DFT results

hexagonal Ti₅Mg in P6̄m2, Ti_Mg×, 24-atom host supercell; hybrid DFT (HSE06); density of electronic states g(E) within roughly 0.4 eV on either side of the Fermi level 0.616 states/eV per atom
trigonal GaRbPH in P3m1, (112̄0) facet, slab thickness = 7.9 Å; DFT-PBEsol; electron affinity (EA) 2.09 eV
LiNbO3-type zinc metatitanate, W_Zn, sublattice concentration 1/8; N12 (remark: doubtful: it includes the strain energy of another functional's geometry); ΔE_sub 1.99 eV
Pd2Pt3Te in C2/m; PET-OMat-S (machine-learned potential); Debye temperature ΘD from the average sound velocity 185.4 K
Rb2ZrBr6 in I4/m, Ba substituting for Rb, 1 in 8; DFT (r2SCAN); ΔE_sub -0.82 eV
rhombohedral VTiO₃ in R32, Ti_V×, 40-atom supercell, referenced to the pure elements; DFT-PBEsol; E_form -1.40 eV
RbKAuAs in Ama2, (110) surface, 12.1 Å film; DFT (LDA) (remark: doubtful: it includes the strain energy of another functional's geometry); surface formation energy 0.60 J/m²
hexagonal CuNi₃Co₃ in P6₃/m, Ni_Cu×, 28-atom supercell, referenced to the pure elements; DFT (r2SCAN); E_form -0.47 eV
MgYAu2 in P63/mmc, (10-10) surface, 12.0 Å film; DFT (r2SCAN) (remark: doubtful); density of electronic states g(E) within roughly 0.2 eV on either side of the Fermi level 0.525 states/eV per atom
cubic AlNaFr₂Cl₆ in Fm3̄m, (110) facet, slab thickness = 7.3 Å; DFT (r2SCAN); surface formation energy 0.24 J/m²
monoclinic Cu₃Ni₂Mg in C2/m, Pt_Cu, sublattice concentration 1/18; DFT-PBEsol; density of electronic states g(E) within roughly 0.4 eV on either side of the Fermi level 0.667 states/eV per atom
monoclinic MoV₈Hf₃ in Cm; HISS; density of electronic states g(E) within roughly 0.4 eV on either side of the Fermi level 1.228 states/eV per atom
orthorhombic Zn₅Pt₆Zr in Cmmm, (010) facet, slab thickness = 12.0 Å; hybrid DFT (HSE06) (remark: doubtful: it includes the strain energy of another functional's geometry); surface formation energy 1.71 J/m²
triclinic Hg₄Mg₂SeS₅ in P1; PET-MAD-S 1.6 (machine-learned potential); formation energy from the elements -0.69 eV per atom
tetragonal Ni₅Fe₂Cr in I4/mmm; DFT (r2SCAN) (remark: doubtful: it relaxed to a cell whose proportions differ from the given one's by over 8%); formation energy from the elements 0.03 eV per atom
monoclinic CoCuLa₂Ge₄ in Pm; hybrid DFT (HSE06); density of electronic states g(E) within roughly 0.4 eV on either side of the Fermi level 0.325 states/eV per atom